Calculated properties

CMgSc2Sn (P2/m, No. 10), calcium incorporated on the magnesium sublattice, 1-in-6 replacement
functional: DFT (LDA)
density of electronic states g(E) within roughly 0.4 eV on either side of the Fermi level: 0.222 states/eV per atom

ordered Sn0.5Ge0.5Se2 (P-42c, No. 112), neutral selenium vacancy, 24-atom simulation cell, with respect to the elemental phases
functional: r2SCAN+D3(BJ)
remark: doubtful: it includes the strain energy of another functional's geometry
formation enthalpy: 1.67 eV

Nb2CuC (P63/mmc), (11-20) surface, 7.8 Å film
functional: DFT-r2SCAN
E_vac − E_F: 3.22 eV

CaGa6Ni4 (P-6m2, No. 187)
functional: DFT-r2SCAN
incompressibility: 118 GPa

Ca3Mg4Sc (P4/mmm, No. 123)
functional: DFT-r2SCAN
volume: 29.1 Å^3/atom

vanadium(III) chloride (R-3, No. 148), ultrathin sheet, thickness of 2 layers
functional: rev-vdW-DF2
density of electronic states g(E) within roughly 0.2 eV on either side of the Fermi level: 0.974 states/eV per atom
spin polarisation of the electronic states near the Fermi level: 100 %
highest spin magnetic moment among all atomic sites: 1.845 Bohr magnetons

FeNi3 (P4/mmm, No. 123), (110) surface, 7.0-Å-thick slab
functional: HSE12s
remark: doubtful: it includes the strain energy of another functional's geometry
surface energy per unit area: 0.73 J m-2

B4Co2FePd (P-1, No. 2)
functional: PET-OMat-S (machine-learned potential)
shear modulus (VRH average): 106.7 GPa
aggregate Young's modulus Y (VRH): 282.0 GPa
frequency of the highest optical mode at Γ in the computed cell: 760.1 cm⁻¹
ΔE_mix vs. P21/c CoPdB2 and P21/c FeCoB2: 14.13 meV per atom
Poisson's ratio (Voigt–Reuss–Hill average): 0.322
polycrystalline P-wave velocity: 7.166 km/s

TaW2SnS8, neutral S vacancy (next to 1 Ta and 2 W) in a sheet, 36-atom cell
functional: DFT-r2SCAN
E_vac − E_F: 5.96 eV

Rb2TiF5 (P4/mmm), Cl substituting for F (2-fold site), 1 in 20
functional: GAM
density of electronic states g(E) within roughly 0.4 eV on either side of the Fermi level: 0.324 states/eV per atom
spin polarisation of the electronic states near the Fermi level: 99.96 %
net μ_spin per cell: 4 Bohr magnetons
highest spin magnetic moment among all atomic sites: 0.943 Bohr magnetons

ordered InTe0.125S0.25Se0.625 (P3m1, No. 156), neutral selenium vacancy (site 5 of 5), 48-atom simulation cell, with respect to the elemental phases
functional: HSE06+D3(BJ)
remark: doubtful: it includes the strain energy of another functional's geometry
formation enthalpy: 2.88 eV

Ba5In2Sn (Fmmm)
functional: BEEF-vdW
density of electronic states g(E) within roughly 0.4 eV on either side of the Fermi level: 1.143 states/eV per atom

MoNbSi (Pnma, No. 62), (001) surface, 8.0-Å-thick slab
functional: r2SCAN+rVV10
density of electronic states g(E) within roughly 0.2 eV on either side of the Fermi level: 0.713 states/eV per atom

FeTa5 (P4/mmm, No. 123), (110) surface, 4.5-Å-thick slab
functional: HISS
remark: doubtful
density of electronic states g(E) within roughly 0.2 eV on either side of the Fermi level: 0.650 states/eV per atom

CoMg (Fd-3m, No. 227), neutral cobalt vacancy (site 2 of 2), 24-atom supercell, Mg-rich conditions
functional: DFT-PBEsol
formation enthalpy: 1.14 eV

Hf2PdCu (P4/mmm), (110) surface, 4.6 Å film
functional: r2SCAN+SOC
E_vac − E_F: 4.02 eV

AlB2-type zirconium diboride, zinc incorporated on the zirconium sublattice, 1-in-8 replacement
functional: SevenNet-0 (machine-learned potential)
substitutional energy: 3.97 eV

Cd5S3Te3Zn (Cm, No. 8), mercury incorporated on the cadmium sublattice (site 2 of 5), 1-in-15 replacement
functional: DFT-r2SCAN
unit-cell edge length a: 16.18 Å
b: 4.355 Å
c: 10.19 Å
average distance from the impurity site to the 4 nearest atoms: 2.669 Å
change in cell volume per atom: 0.130 %

NbO4V (Pmma, No. 51), cobalt incorporated on the vanadium sublattice, 1-in-4 replacement
functional: DFT-r2SCAN
net μ_spin per cell: 8 Bohr magnetons
highest spin magnetic moment among all atomic sites: 2.545 Bohr magnetons

HfMoN6Nb4 (R3, No. 146)
functional: PET-OMat-S (machine-learned potential)
heat of formation: -1.07 eV/atom

In2MgZr9 (P4/mmm, No. 123), neutral indium vacancy, supercell of 24 atoms
functional: HSE12s
density of electronic states g(E) within roughly 0.4 eV on either side of the Fermi level: 0.923 states/eV per atom

ordered Mg0.25Cd0.5Hg0.25Te (P3m1, No. 156), (11-20) surface, 11.5-Å-thick slab
functional: DFT-HSE06
computed energy gap: 1.99 eV

Ge7Si5C4 (P1), B substituting for C (site 1 of 4), 1 in 8
functional: DFT-PBEsol
density of electronic states g(E) within roughly 0.4 eV on either side of the Fermi level: 0.148 states/eV per atom

GeLi2S4Sr (I-42m, No. 121), (100) surface, 13.0-Å-thick slab
functional: DFT-HSE06
ionisation energy: 7.17 eV

TaCrFe2Ir12 (Pmm2)
functional: DFT-r2SCAN
remark: not the ground state
volume: 14.2 Å^3/atom

ScNbGe (I4/mmm)
functional: TASK
density of electronic states g(E) within roughly 0.2 eV on either side of the Fermi level: 0.865 states/eV per atom

InGa2Al2As5 (Cm)
functional: PET-MAD-S 1.6 (machine-learned potential)
volume: 19.5 Å^3/atom

Au3Ga2Y (C2/m, No. 12)
functional: DFT-r2SCAN
unit-cell edge length a: 15.93 Å
b: 4.457 Å
c: 6.642 Å
density: 11.99 g/cm³
⟨d_NN⟩: 2.651 Å
angle β between the conventional lattice vectors a and c: 105.7 deg

Ge7Si3C6 (Cm)
functional: TPSS
remark: doubtful: it includes the strain energy of another functional's geometry
heat of formation: 0.49 eV/atom

Al2Te5 (C2/m, No. 12), germanium incorporated on the aluminum sublattice, 1-in-10 replacement
functional: M05
remark: doubtful
computed largest energy gap near the Fermi level: 1.331 eV
computed energy gap between occupied and unoccupied states: 1.331 eV

KCrS2 (P-3m1), (11-20) surface, 3.6 Å film
functional: mBEEF
highest spin magnetic moment among all atomic sites: 3.095 Bohr magnetons

SrLa2RuO6 (R-3)
functional: GW (G₀W₀@r2SCAN)
remark: doubtful
computed largest energy gap near the Fermi level: 1.718 eV